Calculations on BiGeSbSe4 [I-4m2] with DFT-PBE yield a lattice constant a of 5.807 Å, a lattice constant c of 11.39 Å, a density of 6.221 g/cm³ and a mean distance to the nearest neighbour of 2.865 Å.